First-principles data

| Formula | Functional | Result |
|---|---|---|
| 9 µm of 4H-Al3GaN4, doped to 2e15 cm⁻³ | Band-to-band tunnelling model with HSE06 gap and PBE momentum matrix elements | log10 of the tunnelling current at breakdown -14.2 A/cm² |
| compound BCl3 at 120 degrees C | B3LYP-D3(BJ) | saddle energy on oxide 0.34 eV; reaction energy on oxide -0.72 eV |